With ωB97M-V//ωB97X-D3(BJ), we obtain for the gas-phase dissociative electron attachment e⁻ + AlMeI2 → AlI2 + CH3⁻ (remark: not checked against measurements) a thermochemical threshold energy at 0 K of 3.44 eV.